Simulation summary

At the rev-vdW-DF2 level, an adlayer of CH on N-terminated ε-TaN(10-11) (1.12 nm² cell) shows a WF at 10.7 per nm² of 3.98 eV and an average Bader charge per adsorbate at a coverage of 10.7 nm⁻² of -0.39 e.
According to rev-vdW-DF2, the C$_{2}$H$_{5}$ adlayer on the Al-terminated Al$_{3}$Ta(110) surface (surface cell area 1.4 nm²) (remark: may be far too high, as forms that rebuild the surface were set aside) has a WF at 8.6 per nm² of 4.20 eV and an average Bader charge per adsorbate at a coverage of 8.6 nm⁻² of -0.66 e.